Calculated properties

- H-elimination step cyclo[C(CH2CH2)CHCHCHCH]* → cyclo[C(CH2CH)CHCHCHCH]* + H* on an Ir(100) slab: harmonic transition-state theory on RPBE//rev-vdW-DF2 log10(k_1/s⁻¹), forward step, T = 200 °C 11.7, log10(k_1/s⁻¹), forward step, T = 300 °C 11.9, log10(k_1/s⁻¹), forward step, T = 400 °C 12.1, log10 of the reverse reaction rate per site in s⁻¹ at unit coverages and 300 °C 7.3
- the reaction Hf(HBr)(NH2)Br2* → Hf(NH2)Br2* + HBr* on Hf/N-terminated HfN(100): harmonic transition-state theory on r2SCAN+rVV10//rev-vdW-DF2 (remark: the same calculation in rev-vdW-DF2 missed its lab check on barriers; a structure isn't fully relaxed; a bond is so stretched that an adsorbate may be little more than its pieces; freeing the products takes more than this barrier; the barrier may be far too high, as the path may not begin at the reactant's lowest pose; only an estimate, as no saddle converged; a reactant or product has no intact minimum) log10(k_1/s⁻¹), forward step, T = 200 °C 4.8, log10(k_1/s⁻¹), forward step, T = 300 °C 6.1, log10(k_1/s⁻¹), forward step, T = 400 °C 7.0
- cleavage of CH2CH* into C2H2* and H* on the Al/Cu-terminated (101) surface of θ-phase CuAl2: harmonic transition-state theory on r2SCAN+rVV10//rev-vdW-DF2 (remark: the same calculation in rev-vdW-DF2 missed its lab check on barriers) log10(k_1/s⁻¹), forward step, T = 200 °C 1.6, log10(k_1/s⁻¹), forward step, T = 300 °C 3.5, log10(k_1/s⁻¹), forward step, T = 400 °C 4.9, log10 of the reverse reaction rate per site in s⁻¹ at unit coverages and 300 °C 4.0
- surface decomposition of CH3CH(CH2)CH3* to CH3C(CH2)CH3* + H* on the Al termination of Ni2Al3(10-11): harmonic transition-state theory on r2SCAN+rVV10//rev-vdW-DF2 (remark: the same calculation in rev-vdW-DF2 missed its lab check on barriers; the barrier may be too low, as DFT didn't follow the whole path) log10(k_1/s⁻¹), forward step, T = 200 °C 4.0, log10(k_1/s⁻¹), forward step, T = 300 °C 5.6, log10(k_1/s⁻¹), forward step, T = 400 °C 6.7, log10 of the reverse reaction rate per site in s⁻¹ at unit coverages and 300 °C 3.8
- surface step SiI2OC(CH3)(CHC(CH3)(O))* → acac* + SiI2* on the Co/Si-terminated CoSi2(110) surface, acac: acetylacetonate: harmonic transition-state theory on r2SCAN+rVV10//rev-vdW-DF2 (remark: the same calculation in rev-vdW-DF2 missed its lab check on barriers) log10(k_1/s⁻¹), forward step, T = 200 °C 6.9, log10(k_1/s⁻¹), forward step, T = 300 °C 7.8, log10(k_1/s⁻¹), forward step, T = 400 °C 8.4
- the reaction Zr(N(CH3)2)3(Cp)* → Zr(cyclo[CCHCHCHCH])(N(CH3)2)3* + H* on Al-terminated D023-ZrAl3(110): harmonic transition-state theory on r2SCAN+rVV10//rev-vdW-DF2 (remark: the same calculation in rev-vdW-DF2 missed its lab check on barriers) log10(k_1/s⁻¹), forward step, T = 200 °C 2.8, log10(k_1/s⁻¹), forward step, T = 300 °C 4.7, log10(k_1/s⁻¹), forward step, T = 400 °C 6.0, log10 of the reverse reaction rate per site in s⁻¹ at unit coverages and 300 °C -1.2, log10 of the reactive sticking coefficient at 300 °C -1.4
- *H2O2 → *OOH + *H on PF3*-precovered Rh(111), 3.0 PF3* nm⁻², slab cell with a surface area of 1.01 nm²: harmonic transition-state theory on r2SCAN+rVV10//rev-vdW-DF2 (remark: the same calculation in rev-vdW-DF2 missed its lab check on clean surfaces' barriers; only an estimate, as no saddle converged; the slab's lower magnetic state isn't used; further bonds break past the saddle) log10(k_1/s⁻¹), forward step, T = 200 °C 9.0, log10(k_1/s⁻¹), forward step, T = 300 °C 9.5, log10(k_1/s⁻¹), forward step, T = 400 °C 9.9
- reaction Ni(Me-amd)2* → Ni(Me-amd)* + Me-amd* on Ni/Si-terminated NiSi(111) precovered with 5.2 Cl per nm², 1.54 nm² cell, Me-amd: N,N'-dimethylacetamidinate: harmonic transition-state theory on RPBE//rev-vdW-DF2 (remark: the layer rearranges into a higher form than its reference, and a lower one may exist; the saddle has no imaginary mode on a rigid slab; the surface itself rearranges; the search may have missed a lower arrangement of the layer; may be too fast, as any rise to the separated fragments isn't counted) log10(k_1/s⁻¹), forward step, T = 200 °C 12.4, log10(k_1/s⁻¹), forward step, T = 300 °C 12.4, log10(k_1/s⁻¹), forward step, T = 400 °C 12.5